Simulation summary

intermetallic SrLa4Au5 [#123] by r2SCAN => DOS at E_F 0.72 per eV per atom
intermetallic HfPd2Zn2 [#15] by r2SCAN => DOS at E_F 0.35 per eV per atom
filled beta-Mn-type Rh2Mo3N by r2SCAN => DOS at E_F 0.97 per eV per atom
titanium zinc antimonide (TiZnSb) [#129] by r2SCAN => DOS at E_F 0.40 per eV per atom
strontium nickel tin germanide (Sr2Ni4SnGe3) [#115] by r2SCAN => DOS at E_F 0.56 per eV per atom
intermetallic SrSc4Au5 [#123] by r2SCAN => DOS at E_F 0.59 per eV per atom
intermetallic Sc2Fe3Al [#166] by r2SCAN => DOS at E_F 0.61 per eV per atom
intermetallic SrHg [#221] by r2SCAN => DOS at E_F 0.62 per eV per atom
intermetallic NbMn2Rh3 [#65] by r2SCAN => DOS at E_F 0.46 per eV per atom
intermetallic SrMgAg4In2 [#166] by r2SCAN => DOS at E_F 0.35 per eV per atom
intermetallic LaIr4In [#216] by r2SCAN => DOS at E_F 1.14 per eV per atom
intermetallic Fe7Ga3 [#12] by r2SCAN => DOS at E_F 0.42 per eV per atom
intermetallic Pt7In [#225] by r2SCAN => DOS at E_F 1.21 per eV per atom
strontium zirconium fluoride (SrZr2F11) [#72] by r2SCAN => DOS at E_F 0.73 per eV per atom
intermetallic Li2AgPb [#216] by r2SCAN => DOS at E_F 0.26 per eV per atom
intermetallic TiMn4Pd15 [#123] by r2SCAN => DOS at E_F 0.68 per eV per atom
intermetallic CaLaPd [#14] by r2SCAN => DOS at E_F 0.87 per eV per atom
YCr2SiC [Cmcm] by r2SCAN => DOS at E_F 0.41 per eV per atom
magnesium hafnium nitride (MgHf3N) [#63] by r2SCAN => DOS at E_F 0.52 per eV per atom
Sr2AmOsO6 [P21/c] by r2SCAN => DOS at E_F 0.029 per eV per atom
intermetallic Ti5Bi [#189] by r2SCAN => DOS at E_F 0.98 per eV per atom
LaMgNiGa2 [Imm2] by r2SCAN => DOS at E_F 0.56 per eV per atom
NbNi2Ru [P4/mmm] by r2SCAN => DOS at E_F 0.65 per eV per atom
intermetallic TiCoZn2 [#59] by r2SCAN => DOS at E_F 0.41 per eV per atom
barium gold selenide (BaAuSe3) [#11] by r2SCAN+rVV10 => DOS at E_F 0.11 per eV per atom
CoP (cobalt monophosphide) [#36] by r2SCAN => DOS at E_F 0.41 per eV per atom
ruthenium aluminum germanide (Ru3AlGe2) [#123] by r2SCAN => DOS at E_F 0.26 per eV per atom
copper germanide (CuGe) [#194] by r2SCAN => DOS at E_F 0.32 per eV per atom
intermetallic Ba2Mg3Ga2 [#12] by r2SCAN => DOS at E_F 0.46 per eV per atom
Ba5AuZn4 [P4/mmm] by r2SCAN => DOS at E_F 0.87 per eV per atom
Cu10Ge3 [P63/m] by r2SCAN => DOS at E_F 0.21 per eV per atom
intermetallic La3Pt2AgIn3 [#189] by r2SCAN => DOS at E_F 0.48 per eV per atom